DFT-r2SCAN predicts that ScMgZr2C in P4/mmm, No. 123 has a volume per atom of 19.4 Å³/atom.
DFT-r2SCAN predicts that MnFe2Se4 in C2/m has a volume per atom of 21.4 Å³/atom.
r2SCAN+U predicts that Cs5U2F12 in C2/m, No. 12 has a volume per atom of 22.3 Å³/atom.
r2SCAN+rVV10 predicts that Rb2TiAt6 in Fm-3m, No. 225 has a volume per atom of 43.2 Å³/atom.
r2SCAN+U gives PaUTi2O8 in P1, No. 1 a volume per atom of 12.1 Å³/atom.
DFT-r2SCAN predicts that Y2ScAlO in P4/mmm, No. 123 has a volume per atom of 19.7 Å³/atom.
r2SCAN+rVV10 predicts that Cs2KGdBr6 in Fm-3m has a volume per atom of 39.9 Å³/atom.
DFT-r2SCAN predicts that Zr3Ni2CuAl3 in P-62m, No. 189 has a volume per atom of 16.1 Å³/atom.
DFT-r2SCAN gives Ag2AuSbS4 in Pmn21, No. 31 a volume per atom of 23.9 Å³/atom.
DFT-r2SCAN gives PdCuGa in P3m1, No. 156 a volume per atom of 13.6 Å³/atom.
DFT-r2SCAN predicts that Tb3CuGeSe7 in P63 has a volume per atom of 23.5 Å³/atom.
DFT-r2SCAN gives TiTaVIr in Pmmm, No. 47 a volume per atom of 15.3 Å³/atom.
DFT-r2SCAN predicts that CePaN2 in R-3m, No. 166 has a volume per atom of 15.8 Å³/atom.
r2SCAN+U gives CsCoRu2O8 in R-3 a volume per atom of 16.9 Å³/atom.
r2SCAN+U gives Na2NiCl2F2 in C2/m, No. 12 a volume per atom of 16.8 Å³/atom.
r2SCAN+rVV10 predicts that AgIn2Te4 in I-4 has a volume per atom of 33.4 Å³/atom.
r2SCAN+U predicts that Zn(VO)2(PO4)2 in Fdd2 has a volume per atom of 10.5 Å³/atom.
r2SCAN+rVV10 predicts that Y5PdSb2 in Pnma, No. 62 has a volume per atom of 27.1 Å³/atom.
DFT-r2SCAN predicts that Ti2PtAl3 in Cmmm, No. 65 has a volume per atom of 15.4 Å³/atom.
DFT-r2SCAN gives Sr2Ag3AuGa4 in P-4m2 a volume per atom of 21.7 Å³/atom.
r2SCAN+rVV10 gives BaYbMgAs2 in Cmc21 a volume per atom of 27.3 Å³/atom.
DFT-r2SCAN gives CaLaNi10 in Pmmm a volume per atom of 13.7 Å³/atom.
r2SCAN+U predicts that Mg4Mn5Te3O18 in C2/c, No. 15 has a volume per atom of 11.9 Å³/atom.
DFT-r2SCAN gives Sc2CoNiIn4 in Amm2, No. 38 a volume per atom of 19.0 Å³/atom.
DFT-r2SCAN predicts that SrPd2Al9 in P6/mmm, No. 191 has a volume per atom of 19.1 Å³/atom.
r2SCAN+rVV10 predicts that RaP3 in P21/c, No. 14 has a volume per atom of 26.3 Å³/atom.
DFT-r2SCAN predicts that LaPd2Ga in R-3m, No. 166 has a volume per atom of 20.7 Å³/atom.
r2SCAN+rVV10 predicts that C24H31KN4O16 in P-1, No. 2 has a volume per atom of 9.3 Å³/atom.
DFT-r2SCAN predicts that Na2FeIO6 in P21/c, No. 14 has a volume per atom of 10.9 Å³/atom.
DFT-r2SCAN predicts that Ce2PuO6 in P-3m1, No. 164 has a volume per atom of 13.3 Å³/atom.
DFT-r2SCAN predicts that NbNi14Al in P4/mmm, No. 123 has a volume per atom of 11.0 Å³/atom.
DFT-r2SCAN gives Ba5Au5Zn2 in C2/m, No. 12 a volume per atom of 31.0 Å³/atom.